{"compound": "BaAlGeH", "space_group": "P3m1, no. 156", "system": "uniaxial strain ε = +0.5% along [0001]", "method": "DFT (LDA)", "conduction-band effective mass [m_0]": 0.25}
{"compound": "cadmium metagermanate", "space_group": "R-3c, no. 167", "system": "in the unit cell of ZnGeO3", "method": "DFT-PBEsol", "conduction-band effective mass [m_0]": 0.22}
{"compound": "C6H4S4", "space_group": "P2_1/c, no. 14", "system": "at p = 6 GPa", "method": "mTASK", "conduction-band effective mass [m_0]": 0.87}
{"compound": "Ag2Bi2ZrO4Se2", "space_group": "I4/mmm, no. 139", "method": "rev-vdW-DF2", "conduction-band effective mass [m_0]": 0.23}
{"compound": "K3BrI2", "space_group": "Imm2", "method": "hybrid DFT (HSE06)", "conduction-band effective mass [m_0]": 0.46}
{"compound": "coesite (SiO2)", "space_group": "C2/c", "system": "-1.6% uniaxial strain along [001]", "method": "DFT (r2SCAN)", "conduction-band effective mass [m_0]": 0.47, "expt.": "SiO2 (amorphous): electron mass 0.5 m_e (film, tunnelling effective mass, thermally grown thin oxide, Fowler-Nordheim tunnelling)"}
{"compound": "Mg3Al2O6", "space_group": "R3m, no. 160", "method": "LMBJ", "conduction-band effective mass [m_0]": 0.46}
{"compound": "SnBi4S7", "space_group": "P-3m1, no. 164", "method": "r2SCAN+rVV10", "conduction-band effective mass [m_0]": 0.25}